First-principles data

With r2SCAN+rVV10, we obtain for a loss peak (mostly the scissor of NH2 bonded to Si) in the infrared difference spectrum (after less before, reacting groups only, field normal to the surface, 20 cm-1 line width) of the step N-H* + SiMe3Cl → N-SiMe3* + HCl on β-Si3N4(0001) with surface densities of 6.0 nm⁻² for NH2 and 6.0 nm⁻² for NH (simulation cell of 1.5 nm²) (remark: not checked against measurements; the product may have lower forms) an infrared intensity lost (per cell, as that of one line of the same height) of 43 km/mol.
With r2SCAN+rVV10, we obtain for a loss peak (mostly the Si-H stretch of SiH bonded to three Si) in the infrared difference spectrum (after less before, reacting groups only, field normal to the surface, 20 cm-1 line width) of the step Si-H* + MoO2Cl2 → Si-MoO2Cl* + HCl on H/Si(111) at 1 ML coverage (one H atop each surface Si) (simulation cell of 1.2 nm²) (remark: not checked against measurements; this method's intensities are noisy on Si and Ge, and weak ones by twofold or more; the product may have lower forms) an infrared intensity lost (per cell, as that of one line of the same height) of 63 km/mol.
With r2SCAN+rVV10, we obtain for a loss peak (mostly the bend of OH bonded to Mo and Si) in the infrared difference spectrum (after less before, reacting groups only, field normal to the surface, 20 cm-1 line width) of the step O-H* + O-MoCl4* → (O)2MoCl3* + HCl (earlier: MoCl5 binds at O-H and loses Cl as HCl) on amorphous SiO2 with a surface OH density of 4.1 nm⁻² (simulation cell of 1.5 nm²) (remark: not checked against measurements; one small patch, and a learned potential made the glass; the product may have lower forms) an infrared intensity lost (per cell, as that of one line of the same height) of 57 km/mol.
With r2SCAN+rVV10, we obtain for a loss peak (mostly the O-H stretch of hydrogen-bonded OH bonded to two Hf) in the infrared difference spectrum (after less before, reacting groups only, field normal to the surface, 20 cm-1 line width) of the step O-H* + SiMe3(NMe2) → O-SiMe3* + HNMe2 on hydroxylated (-111) face of monoclinic-phase HfO2 with singly coordinated OH at 2.3 nm⁻² and bridging OH at 2.3 nm⁻² (simulation cell of 1.3 nm²) (remark: not checked against measurements; the product may have lower forms) an infrared intensity lost (per cell, as that of one line of the same height) of 73 km/mol.
With r2SCAN+rVV10, we obtain for a loss peak (mostly the O-H stretch of OH bonded to Ge) in the infrared difference spectrum (after less before, reacting groups only, field normal to the surface, 20 cm-1 line width) of the step O-H* + Hf(NMe2)4 → O-Hf(NMe2)3* + HNMe2 on Ge(100)-2×1 saturated with one OH and one H per dimer (OH groups aligned on one side of the row) (simulation cell of 1.3 nm²) (remark: not checked against measurements; this method's intensities are noisy on Si and Ge, and weak ones by twofold or more; the product may have lower forms) an infrared intensity lost (per cell, as that of one line of the same height) of 40 km/mol.
With r2SCAN+rVV10, we obtain for a loss peak (mostly the O-H stretch of hydrogen-bonded OH bonded to two Al and Hf; the lower in wavenumber of 2 such) in the infrared difference spectrum (after less before, reacting groups only, field normal to the surface, 20 cm-1 line width) of the step O-HfCl3* + H2O → O-HfCl2(OH)* + HCl (earlier: HfCl4 binds at O-H and loses Cl as HCl) on hydroxylated α-Al2O3(0001) with a bridging OH density of 15.3 nm⁻² (simulation cell of 1.4 nm²) (remark: not checked against measurements; the product may have lower forms) an infrared intensity lost (per cell, as that of one line of the same height) of 2.6 km/mol.
With r2SCAN+rVV10, we obtain for a loss peak (mostly the C-H stretch of CH3 bonded to Ru and Si; the higher in wavenumber of 2 such) in the infrared difference spectrum (after less before, reacting groups only, field normal to the surface, 20 cm-1 line width) of the step Cl* + SiMe3* → SiMe3Cl (earlier: SiMe3Cl dissociates at its bond to Cl) on Ru(0001) (clean) (simulation cell of 1.0 nm²) (remark: not checked against measurements; the product may have lower forms) an infrared intensity lost (per cell, as that of one line of the same height) of 3.5 km/mol.